Calculated properties

r²SCAN gives La4Ni3Ir (space group Pmm2) an electronic density of states N(E<sub>F</sub>) with SO coupling of 0.72 per eV per atom and an E<sub>coh</sub> with spin-orbit coupling of 4.84 eV/atom.

r²SCAN predicts that Sr<sub>2</sub>CdPtO<sub>6</sub> (space group No. 14) has an electronic density of states N(E<sub>F</sub>) with SO coupling of 0.22 per eV per atom.

r²SCAN predicts that La3CoSn3 (space group C2/m) has an electronic density of states N(E<sub>F</sub>) with SO coupling of 0.37 per eV per atom.

r2SCAN+rVV10 gives InSn2Sb (space group I-42d) an electronic density of states N(E<sub>F</sub>) with SO coupling of 0.02 per eV per atom.

r²SCAN gives TiTa<sub>2</sub>B<sub>4</sub> (space group No. 71) an electronic density of states N(E<sub>F</sub>) with SO coupling of 0.18 per eV per atom and an E<sub>coh</sub> with spin-orbit coupling of 7.32 eV/atom.

r²SCAN predicts that Sc<sub>2</sub>TiAuO (space group No. 123) has an electronic density of states N(E<sub>F</sub>) with SO coupling of 0.34 per eV per atom.

r2SCAN+rVV10 gives AgTeSe<sub>2</sub> (space group No. 31) an electronic density of states N(E<sub>F</sub>) with SO coupling of 0.26 per eV per atom.

r2SCAN+rVV10 predicts that AuTeO<sub>4</sub> (space group No. 65) has an electronic density of states N(E<sub>F</sub>) with SO coupling of 0.42 per eV per atom.

r²SCAN gives Li<sub>8</sub>HgAl<sub>2</sub> (space group No. 166) an electronic density of states N(E<sub>F</sub>) with SO coupling of 0.37 per eV per atom.

r²SCAN gives Gd<sub>3</sub>Ta<sub>2</sub>N<sub>6</sub> (space group No. 139) an electronic density of states N(E<sub>F</sub>) with SO coupling of 0.12 per eV per atom.

r²SCAN predicts that YHfCu<sub>2</sub> (space group No. 123) has an electronic density of states N(E<sub>F</sub>) with SO coupling of 0.80 per eV per atom and an E<sub>coh</sub> with spin-orbit coupling of 4.63 eV/atom.

r²SCAN predicts that Tl<sub>2</sub>MnPaS<sub>4</sub> (space group No. 10) has an electronic density of states N(E<sub>F</sub>) with SO coupling of 0.30 per eV per atom.

r²SCAN predicts that LaNi2Sn (space group Pnma) has an electronic density of states N(E<sub>F</sub>) with SO coupling of 0.38 per eV per atom.

r²SCAN gives Hf2ZrTi3N6 (space group C2/m) an electronic density of states N(E<sub>F</sub>) with SO coupling of 0.38 per eV per atom and an E<sub>coh</sub> with spin-orbit coupling of 6.91 eV/atom.

r²SCAN predicts that SrRhZnSn2 (space group No. 129) has an electronic density of states N(E<sub>F</sub>) with SO coupling of 0.41 per eV per atom.

r²SCAN predicts that Ca3Ir2Zn3 (space group Cmcm) has an electronic density of states N(E<sub>F</sub>) with SO coupling of 0.34 per eV per atom and an E<sub>coh</sub> with spin-orbit coupling of 3.34 eV/atom.

r2SCAN+rVV10 predicts that K2PdPtBr6 (space group Fm-3m) has an electronic density of states N(E<sub>F</sub>) with SO coupling of 0.21 per eV per atom.

r²SCAN predicts that V<sub>2</sub>Au<sub>3</sub> (space group No. 129) has an electronic density of states N(E<sub>F</sub>) with SO coupling of 0.50 per eV per atom.

r²SCAN predicts that LaPdPtZn<sub>2</sub> (space group No. 44) has an electronic density of states N(E<sub>F</sub>) with SO coupling of 0.49 per eV per atom.

r2SCAN+rVV10 predicts that La<sub>2</sub>PdTe (space group No. 63) has an electronic density of states N(E<sub>F</sub>) with SO coupling of 0.67 per eV per atom.

r²SCAN gives CaPtZn<sub>2</sub> (space group No. 62) an electronic density of states N(E<sub>F</sub>) with SO coupling of 0.43 per eV per atom and an E<sub>coh</sub> with spin-orbit coupling of 3.21 eV/atom.

r²SCAN predicts that Pd<sub>4</sub>SnSb (space group No. 62) has an electronic density of states N(E<sub>F</sub>) with SO coupling of 0.25 per eV per atom.

r2SCAN+U predicts that BiMnOsO<sub>6</sub> (space group No. 102) has an electronic density of states N(E<sub>F</sub>) with SO coupling of 0.26 per eV per atom.

r²SCAN predicts that NiCuAu (space group No. 12) has an electronic density of states N(E<sub>F</sub>) with SO coupling of 0.48 per eV per atom.

r²SCAN predicts that CeAuGe (space group No. 194) has an electronic density of states N(E<sub>F</sub>) with SO coupling of 0.19 per eV per atom.

r²SCAN predicts that Pd<sub>2</sub>PtZn<sub>9</sub> (space group No. 2) has an electronic density of states N(E<sub>F</sub>) with SO coupling of 0.21 per eV per atom.

r²SCAN predicts that Nb<sub>3</sub>Ru<sub>2</sub>Au (space group No. 123) has an electronic density of states N(E<sub>F</sub>) with SO coupling of 0.75 per eV per atom.

r²SCAN gives Hf<sub>4</sub>GaSi (space group No. 124) an electronic density of states N(E<sub>F</sub>) with SO coupling of 0.59 per eV per atom.

r²SCAN gives BaNiPdSn2 (space group I-4m2) an electronic density of states N(E<sub>F</sub>) with SO coupling of 0.67 per eV per atom.

r²SCAN gives RbAu3Tl4 (space group P4/mmm) an electronic density of states N(E<sub>F</sub>) with SO coupling of 0.43 per eV per atom.

r²SCAN gives Sr<sub>2</sub>Cu<sub>4</sub>Ga<sub>3</sub>Sn (space group No. 115) an electronic density of states N(E<sub>F</sub>) with SO coupling of 0.42 per eV per atom.

r²SCAN predicts that Hf<sub>2</sub>NiRh<sub>5</sub> (space group No. 55) has an electronic density of states N(E<sub>F</sub>) with SO coupling of 0.69 per eV per atom and an E<sub>coh</sub> with spin-orbit coupling of 6.09 eV/atom.